Computed values

Calculations on Tc3IrSi4 (R3) with r²SCAN yield an enthalpy of formation of -0.57 eV/atom. Calculations on Ga3InS3Se (P3m1, trigonal) with vdW-DF-cx yield a density of 4.43 g/cm3. Calculations on RhSc6Te2 (P-62m, hexagonal) with r²SCAN yield a density of 5.25 g/cm3, a formation energy with respect to competing phases of -6 meV atom⁻¹, an E_coh of 4.66 eV/atom and a N(EF) of 0.91 per eV per atom. Calculations on F7H4N (P1, triclinic) with optB86b-vdW yield a net magnetic moment μ of 0.00 μ_B/atom. With r²SCAN+rVV10, averaged at 300 K, we obtain for Br2In5P3S2 (Imm2, orthorhombic) a mean hole effective mass mh* of 0.41 m_e. Calculations on F3NaSn (R3c, rhombohedral) with r²SCAN yield an enthalpy of formation of -2.64 eV/atom. With r²SCAN, from the optical spectrum, we obtain for SeTa2 (P4/nmm, tetragonal) a Drude plasma energy ħω_p of 2.71 eV. Calculations on PtSeS (P3m1) with r²SCAN+rVV10 yield a theoretical energy band gap of 0.24 eV. With HSE06, we obtain for Br6CrInRb2 (P-1, triclinic) a theoretical energy band gap of 1.61 eV. With rev-vdW-DF2, we obtain for HfTiF8 (Amm2) a density of 4.93 g/cm3. Calculations on PtRb2 (Fm-3m, cubic) with HSE06 yield a theoretical direct band gap of 2.36 eV. Calculations on BrCaCl2In (Cmcm, orthorhombic) with r²SCAN+rVV10 yield a volume per atom of 28.8 Å^3/atom. Calculations on I2O5 (Cm, monoclinic) with r²SCAN yield a density of 4.32 g/cm3 and an E_coh of 2.57 eV/atom. When I2O5 (P21/c) is measured, the density is 4.98 g/cm³ (298 K). With r²SCAN, of the electrons alone, we obtain for half-Heusler HfIrSb (F-43m) an optical refractive index of 3.782 and a birefringence Δn of 0.000. Calculations on C3N4 (P-6m2, hexagonal) with r²SCAN+rVV10 with independent particles and HSE06's gap, where absorption reaches 1 per μm (remark: 0.44 eV above the gap) yield a threshold energy hν for an absorption coefficient of 1 per micron of 3.29 eV. With derived from HSE06 and from r²SCAN's bands fitted to HSE06's (with spin-orbit coupling), we obtain for PtRb2S2 (Immm, orthorhombic) (temperature: 300, bands: hse06, carriers: holes, doping: 19) a theoretical band gap with SOC of 2.38 eV. With r²SCAN+rVV10, we obtain for FNZr (P2_1/c, monoclinic) an enthalpy of formation of -2.89 eV/atom. Calculations on BiBrO2Ra (Cmcm, orthorhombic) with DD-r²SCANH with spin-orbit coupling yield a theoretical energy band gap of 4.78 eV. Calculations on K4Po3 (P6_3/mmc, hexagonal) with r²SCAN+rVV10 yield an εs of 8.3. Calculations on AlCl2LiTe (Pmn2_1, orthorhombic) with r²SCAN yield a theoretical energy band gap of 3.47 eV. Calculations on AlBGeO4 (Pnma, orthorhombic) (temperature: 300) with Boltzmann equation in r²SCAN yield a direction-averaged lattice contribution to the thermal conductivity at room temperature from Boltzmann transport theory at the r2SCAN level of 11.52 W m-1 K-1, a lowest directional κL at room temperature (r2SCAN) of 8.19 W m-1 K-1, a lattice thermal conductivity anisotropy κ_max/κ_min at room temperature (r2SCAN) of 2.2, a mean relative phonon linewidth at room temperature (r2SCAN) of 1.1 % and a relative coherence contribution to the lattice thermal conductivity at room temperature (BTE, r2SCAN) of 4 %. With r²SCAN with spin-orbit coupling, we obtain for AgAsSe2 (R-3m) an E_inv (r2SCAN, negative for inverted bands) of 1.27 eV. Calculations on AgAl3Mg3Si2 (P-62m, hexagonal) with linear response in PBEsol yield an electron-phonon interaction constant λ of 0.38. Calculations on As3CsGeO6 (R3, rhombohedral) with r²SCAN yield an electron effective mass for density of states calculations of 5.96 m_e, an electron effective mass in the lightest direction of 1.74 m_e, an effective electron mass mn* in the direction of largest mass of 1.94 m_e, an energy separation to the next conduction band at the CBM of 0.32 eV, a valence-band DOS effective mass of 2.53 m_e and a smallest principal effective mass of holes of 0.66 m_e.